When thermal ALD of HfSi on Si-terminated HfSi(210) (axes b < c < a) from HfCp2Cl2, then SiH3N(CH3)2 (doses: 10 Pa for 2 s then 100 Pa for 10 s, with 5 s purges) is calculated with a mean-field microkinetic model on optB88-vdW//rev-vdW-DF2 (worse than guessing on published processes) (remark: this model missed its lab check; the model has no sink for the precursor's carbon, so any that stays limits growth; no growth of HfSi, with solid C favoured; that may be false, as this functional puts deposition too far uphill), the net Hf growth per cycle (400 °C) is 0.00 atoms/nm² and the net Si growth per cycle (400 °C) is 0.00 atoms/nm².